{"formula": "Mo(NH2)(PF3)3 adsorbed on Mo/N-terminated β-Mo2N(001)", "xc": "optB88-vdW//rev-vdW-DF2", "remark": "the same calculation in rev-vdW-DF2 missed its lab check", "formation energy relative to Mo(s), HF(g), PH3(g), NH3(g) and H2(g) [eV]": -9.46}
{"formula": "fluorine substituting for oxygen in amorphous indium gallium zinc oxide (In:Ga:Zn = 2:1:1)", "case": "O site with O–In bonds of 2.02, 2.06 and 2.12 Å before defect formation, εF at the CBM, μ = ½E(F2) and ½E(O2)", "xc": "HSE06", "remark": "a learned potential made the glass; not checked against measurements; one site in one model; the ion has left its site, so it's more like an interstitial near a neutral vacancy", "E_f (q = -1) [eV]": -0.16}